Simulation summary

Q: What does DFT-r2SCAN give for Ag segregated to the coincidence interface between Ru(0001) and Si-terminated 3C-SiC(111) (substituting for Ru 1.2 Å from the interface plane, one solute atom per 0.76 nm², matched at 4:3 surface cells, rotated by 30°, SiC strained by 1.4% and 1.4%) (remark: not checked against measurements; an idealized interface, with no sites tried inside the SiC)?
A: The dopant or impurity segregation energy, bulk Ru substitutional site as zero (negative if trapped) is -1.06 eV.

Q: What does DFT-r2SCAN give for Mg segregant at the Ti-terminated Ru(0001)/TiN(111) coincidence interface (substituting on the most compressed Ru site, one solute atom per 1.01 nm², matched at 16:13 surface cells, rotated by 13.9°, TiN strained by 0.3% and 0.3%) (remark: not checked against measurements; an idealized interface, with no sites tried inside the TiN)?
A: The dopant or impurity segregation energy, bulk Ru substitutional site as zero (negative if trapped) is -0.23 eV.

Q: What does DFT-PBEsol give for Pt at the Σ7 symmetric tilt grain boundary with [0001] tilt axis and (21-30) boundary plane in hcp Ru (one solute atom per 0.61 nm²) (remark: the same calculation in r2SCAN missed its lab check)?
A: The solute segregation energy to the lowest-energy site from a substitutional site in bulk Ru (negative if bound) is -0.46 eV.

Task: estimate the RPBE result for Hf at the coincidence interface of Ru(0001) with β-Si3N4(0001) (one solute atom per 1.58 nm², matched at 25:3 surface cells, rotated by 30°, Si3N4 strained by 2.6% and 2.6%) (remark: not checked against measurements; an idealized interface, with no sites tried inside the Si3N4).
Answer: solute segregation energy to the lowest-energy site from a substitutional site in bulk Ru (negative if bound) -1.55 eV